DFT results

According to r2SCAN+rVV10, the (110) surface of MgVCo2 (space group P4/mmm) (4.0 Å film) (remark: doubtful: it includes the strain energy of another functional's geometry) has an E_surf of 2.2 J m⁻².